ωB97M-V//ωB97X-D3(BJ) gives the gas-phase dissociation RhH(chd)⁻ → Rh(chd) + H⁻ (chd: 1,3-cyclohexadiene) (remark: not checked against measurements) a ΔE of dissociation at 0 K of 2.94 eV.
a collision-limit estimate on PBE0-D3(BJ) gives the gas-phase reaction B(tBu)3 → B(tBu)2 + tBu (remark: not checked against measurements) an upper bound on log10(k∞/s⁻¹) at 200 °C of -9.3, an upper bound on log10(k∞/s⁻¹) at 300 °C of -3.8 and an upper bound on log10(k∞/s⁻¹) at 400 °C of 0.0.
transition-state theory on ωB97M-V//r2SCAN+rVV10 gives HfI4 adsorbed on a full inhibitor layer of acetic acid (bound by AcOH + NH2* → C2H3O2* + NH3; 4.3 per nm²) on amorphous Si3N4 with surface densities of 4.3 NH2 and 4.3 NH per nm² (1.16 nm² cell, gas at 10 Pa) (remark: not checked against measurements; one patch of a glass that a learned potential made; the slab has a lower form; with estimated vibrations) a log₁₀ of the equilibrium fractional surface coverage of the undissociated molecule at 250 °C, reactions excluded of 0.0.
PBE0-D3(BJ) on r2SCAN+rVV10 geometries gives the reaction Si-C + H2 → Si-H + H-C of one molecule with one Si-C bond in organosilicate glass (SiCOH) with CH2 as a quarter of its bridges (modelled as Si32C16O48H32) (at one 1.86 Å bond picked for a low transition state, with the attacked Si bonded to 1 O and 3 C, and the leaving C to 2 H and 2 Si at angles of 99°, 107° and 132° to the bond) (remark: not checked against measurements; the glass is a bond-switching model) a ΔE(free molecule + empty glass → pre-reaction complex) of -0.01 eV.
r2SCAN+rVV10 gives the polar Pca2₁ phase of ZrO2 with 6.25 cat.% Gd and compensating vacancies on 1.56% of O sites ((111) film at -2% biaxial strain, one quasi-random Zr30Gd2O63 cell, single domain, axis 1 the long one and 3 along the polarization as counted from fluorite) (remark: not checked against measurements; the polar phase is strongly distorted) a piezoelectric stress coefficient e33 of -0.01 C/m², a piezoelectric stress coefficient e31 of 0.70 C/m², a piezoelectric stress coefficient e32 of -0.76 C/m², a piezoelectric stress coefficient e15 of 0.25 C/m² and a piezoelectric stress coefficient e24 of 1.13 C/m².
r2SCAN+rVV10 predicts that the etch step *Pt + *Cl → PtCl(g) (the Pt is an adatom, and takes Cl from the terrace) on Pt(111) with 0.9 Cl per nm² on its terrace (1.07 nm² cell) (remark: not checked against measurements; its electronic state is in doubt; the open-shell product is less sure; the saddle may be that of another motion) has an overall energy barrier, desorption included (largest energy rise from any state to any later state) of 4.53 eV.
rev-vdW-DF2//r2SCAN+rVV10 gives SiMe3(NMe2) adsorbed on bare wurtzite ZnO(10-10) (coverage 0.75 per nm², intact) (remark: not checked against measurements) a binding energy to the surface (negative if bound) of -1.39 eV.
r2SCAN predicts that V_O + N near the interface of a-Al2O3 on a-In3GaZn2O8 (0.4 Å into the amorphous Al2O3 from interface 1) (remark: one site in one model; not checked against measurements) has an E_bind of N (isolated-atom reference, positive = stable against loss of the atom), same charge 0 with and without the atom of 5.77 eV.
ωB97M-V//ωB97X-D3(BJ) gives the gas-phase dissociative electron attachment e⁻ + IrCp(CO)(NH3) → Ir(CO)(NH3) + Cp⁻ (remark: not checked against measurements) a thermodynamic threshold energy at 0 K of 1.15 eV.
binary-encounter-Bethe (BEB) theory on Hartree-Fock orbitals with an ωB97M-V threshold gives gaseous MoO2(NEtMe) (name: (ethylmethylamido)dioxomolybdenum) (remark: not checked against measurements; Hartree-Fock's electronic state may differ from DFT's) a k_ion (Maxwellian electrons, kBT = 2 eV) of 2.8e-16 m³/s, a k_ion (Maxwellian electrons, kBT = 3 eV) of 2.3e-15 m³/s, a k_ion (Maxwellian electrons, kBT = 5 eV) of 1.6e-14 m³/s and a k_ion (Maxwellian electrons, kBT = 10 eV) of 9.5e-14 m³/s.
r2SCAN gives an O atom (bonded to 2 In and 1 Ga; 1.93 Å from the defect) at interstitial H (charge -1; as a hydroxyl; nearest metals In at 2.6 Å, Zn at 2.6 Å, Ga at 2.7 Å, Ga at 2.8 Å and In at 3.0 Å) in am-InGaZnO4 (remark: not checked against measurements; a learned potential made the glass; metals trap two of the electrons, and in HSE06 such forms are almost never as stable as charge +1; includes a lasting rearrangement of the glass; without the cell's charged background, about 0.2 eV higher per unit of positive charge; with the core hole its sign may differ) an initial-state O 1s core-level shift (CLS) from the mean O binding energy in the defect-free film of -0.20 eV and an O 1s binding energy shift in the initial-state approximation, relative to the same atom without the defect of -0.12 eV.
r2SCAN+rVV10 gives a free-standing (100) slab of nonpolar orthorhombic (Pbcn) HfO2 with 6 cation layers (indexed on a 4.9 × 5.7 × 5.2 Å cell, at -1.5% biaxial strain, bare) (remark: not checked against measurements; the k-mesh can miss a band edge) an energy from the valence band maximum to the vacuum level (average of both surfaces) of 7.61 eV, an electron affinity averaged over both surfaces of 3.22 eV and a computed band gap Eg (counting any surface states) of 4.38 eV.
r2SCAN+rVV10 predicts that tetragonal P42/nmc HfO2 co-doped with Y on 6.25% of cation sites and F on 3.12% of anion sites (stress-free, one quasi-random Hf30Y2O62F2 cell) (remark: the tetragonal cell is distorted, and is tetragonal only on average) has an average volume per cation of 33.55 Å3.
r2SCAN-D4//ωB97X-D3(BJ) gives gaseous Ru(CO)3(PMe3) (name: tricarbonyl(trimethylphosphine)ruthenium) (remark: not checked against measurements) an IE_v of 7.46 eV, an adiabatic ionization potential of 6.71 eV, a vertical electron affinity of 0.81 eV, an adiabatic electron affinity of 1.40 eV and an anion vertical electron detachment energy (VEDE) of 2.05 eV.
transition-state theory on rev-vdW-DF2//r2SCAN+rVV10 gives the reaction O-H* + hexyne → O-(hexyne·H)* (hexyne = 3-hexyne) on a-MoO3 surface (4.1 OH nm⁻²) representing the native oxide of molybdenum (1.46 nm² cell, gas at 10 Pa) (remark: this method missed its lab check on sticking probabilities; a structure isn't fully relaxed; one patch of a glass that a learned potential made) a log10 of the rate constant of the reverse reaction in s⁻¹ at 250 °C of -3.7.
HSE06-D3(BJ)//r2SCAN+rVV10 predicts that WF6 adsorbed on a full inhibitor layer of bis(dimethylamino)dimethylsilane (bound by SiMe2(NMe2)2 + H* → SiC4H12N* + C2H7N; 2.1 per nm²) on a-SiO2 (4.1 OH/nm²) (1.45 nm² cell) (remark: not checked against measurements; one patch of a glass that a learned potential made; the slab has a lower form) has an adsorption energy of the intact molecule, negative when bound of -0.46 eV.
rev-vdW-DF2 gives NO adsorbed on Ni-terminated δ-Ni2Si(100) (axes b < a < c) (remark: this method missed its lab check on binding energies) a ΔG_ads (harmonic approximation, 200 °C, 10 Pa) of -1.01 eV, a ΔG_ads (harmonic approximation, 300 °C, 10 Pa) of -0.78 eV and a ΔG_ads (harmonic approximation, 400 °C, 10 Pa) of -0.55 eV.
HSE06 on r2SCAN geometries gives interstitial H (charge 0; as H on metal; nearest metals Zn at 1.8 Å, Zn at 2.0 Å, In at 2.4 Å, Zn at 2.6 Å and In at 3.0 Å) in non-crystalline In–Ga–Zn oxide with [In]:[Ga]:[Zn] = 1:1:4 (remark: not checked against measurements; a learned potential made the glass; the structure isn't a minimum in HSE06; this form is never the stable one in HSE06) a second-moment width √M2 of the full In, Ga and H ESR hyperfine envelope of 16.8 mT, an RMS field spread σB of the whole In, Ga and H EPR hyperfine pattern about its center of gravity (largest single-nucleus contribution excluded) of 11.2 mT and a normalized participation ratio of the spin density (~160-atom cell) of 0.040.
transition-state theory on rev-vdW-DF2//r2SCAN+rVV10 predicts that acetic acid adsorbed on Si(100)-2×1:H, with a single H on every dimer atom (1.18 nm² cell, gas at 10 Pa) (remark: not checked against measurements) has a log₁₀ of the equilibrium fractional surface coverage of the undissociated molecule at 250 °C, reactions excluded of -9.3.
r2SCAN predicts that a Ga atom (bonded to 5 O; 3.87 Å from the defect) at interstitial H (charge -1; as H on metal; nearest metals Zn at 1.5 Å, Ga at 2.1 Å, In at 3.3 Å, Zn at 3.4 Å and Ga at 3.5 Å) in amorphous In-Ga-Zn oxide (In:Ga:Zn = 1:2:1) (remark: such values missed their lab check; a learned potential made the glass; usually not the lowest form at this charge; includes a lasting rearrangement of the glass; the sign means little, as η is near 1) has a ⁷¹Ga QCC (C_Q) of 10.6 MHz and an EFG tensor asymmetry of 0.92.
optB88-vdW//rev-vdW-DF2 predicts that the reaction AlCl* + H* → Al* + HCl* on Al-terminated θ-CuAl2(001) (remark: the same calculation in rev-vdW-DF2 missed its lab check; only an estimate, as no saddle converged; the top lies below the separated reactants or products) has a reaction barrier referenced to the separately adsorbed reactants of 1.31 eV.
RPBE predicts that near-interface oxygen vacancy in a-SiO2/a-InGaZnO4 (6.4 Å into the amorphous InGaZnO4 from interface 1, total charge 0, reaction: the O vacancy + H2 → 2 H on its cations) (remark: one path at one site in one model; may include a change elsewhere in the stack; the reactants have a lower arrangement; not checked against measurements) has an initial-state energy on the reaction path, measured from the bare neutral site and isolated H2 of 1.68 eV.
r2SCAN gives Sc on C's site in C (Fd-3m) (in its lowest form at each charge) (remark: the spin is unsure) a relaxation volume at charge +1, Fermi level at the top of the valence band of 12.9 Å3, a relaxation volume for q = +1, EF at the CBM of 13.7 Å3, a (dE_f/dε_∥)_min over orientations, (001) biaxial strain, tension positive, q = +1, EF = E_VBM of -704 meV/%, an upper bound over defect orientations of the formation energy change per unit tensile biaxial strain in the (001) plane, charge +1, Fermi level at VBM of -621 meV/%, a dE_f/dε for uniaxial stress ∥ [110] (ε > 0 in tension, q = +1, EF = E_VBM, min. over orientations) of -495 meV/% and a formation energy change per unit tensile strain under [110] uniaxial stress, highest value over orientations, q = +1, EF at the valence band maximum of -200 meV/%.
r2SCAN-D4//ωB97X-D3(BJ) predicts that the gas-phase dissociative ionization e⁻ + Nb(O)Me2 → Nb(O)Me + CH3⁺ + 2 e⁻ (remark: not checked against measurements) has a thermodynamic threshold energy at 0 K of 13.00 eV.